* silicon carbide(010) surface (space group Amm2), 12.6 Å film: PBEsol+D3 (remark: doubtful: it includes the strain energy of another functional's geometry) surface formation energy 2.67 J/m²; vs experiment: SiC (hexagonal, P63mc): mean surface energy = 3 J/m²